DFT (PBE) gives Ca2Zn2S3Se (space group P3m1, no. 156) a hole conductivity effective mass (directional harmonic mean) of 0.481 m_0, a Hill-averaged shear modulus GH of 6.06 GPa, a polycrystalline Young's modulus (Hill) of 17.42 GPa, an elastic stiffness constant C11 of 62.89 GPa and an elastic stiffness constant C12 of 34.66 GPa. DFT (r2SCAN) gives Cd4HgTe5 (space group Imm2, no. 44) (+1.5% [100] uniaxial strain, lateral dimensions fixed) a hole conductivity effective mass (directional harmonic mean) of 0.160 m_0, an energy difference ΔE with respect to the unstrained lattice of 1.288 meV atom⁻¹ and a uniaxial tensile stress (negative in compression) of 0.924 GPa. DFT (PBEsol) predicts that Ca2TiSnO6 (space group P4/mmm, no. 123) has a hole conductivity effective mass (directional harmonic mean) of 1.132 m_0. PBE+D3(BJ) predicts that Na4SrSe2F2 (space group P4/mmm, no. 123) has a hole conductivity effective mass (directional harmonic mean) of 1.377 m_0. DFT (PBE) predicts that MgZn3O4 (space group Cm) (-3% biaxial strain in the (100) plane) has a hole conductivity effective mass (directional harmonic mean) of 0.709 m_0, an energy difference ΔE with respect to the unstrained lattice of 14.90 meV atom⁻¹ and a mean in-plane stress σ∥ (positive = tensile) of -6.633 GPa. DFT (r2SCAN) predicts that Cs3MgBr5 (space group I4/mcm) (remark: doubtful) has a hole conductivity effective mass (directional harmonic mean) of 2.725 m_0. DFT (LDA) predicts that cubic PbZrO3 (remark: doubtful) has a hole conductivity effective mass (directional harmonic mean) of 1.622 m_0. r2SCAN+rVV10 gives Re2O4Cl5 (space group P1, no. 1) ((001) in-plane biaxial strain of +1.5%) (remark: doubtful) a hole conductivity effective mass (directional harmonic mean) of 5.365 m_0.